Sc₂Se₃ (space group P2₁/m)
functional: r2SCAN+rVV10
elastic modulus c44: 27.8 GPa
elastic modulus c55: 27.1 GPa
elastic modulus c66: 25.9 GPa
elastic modulus c15: 0.8 GPa
elastic modulus c25: 4.1 GPa
elastic modulus c35: 15.3 GPa

CaTi4O8 (space group P-1)
functional: r2SCAN+U
elastic modulus c11: 290 GPa
elastic modulus c12: 55.3 GPa
elastic modulus c13: 30.4 GPa
elastic modulus c22: 245 GPa
elastic modulus c23: 38.4 GPa
elastic modulus c33: 110 GPa

Ce2Mg17Ru4 (space group I-42m)
functional: r²SCAN
elastic modulus c11: 113 GPa
elastic modulus c12: 34.7 GPa
elastic modulus c13: 28.4 GPa
elastic modulus c33: 99.2 GPa
elastic modulus c44: 31.6 GPa
elastic modulus c66: 33.2 GPa

AlPt₃La₂Si₄ (space group P4̄m2)
functional: r²SCAN
elastic modulus c11: 219 GPa
elastic modulus c12: 79.9 GPa
elastic modulus c13: 111 GPa
elastic modulus c33: 211 GPa
elastic modulus c66: 48.9 GPa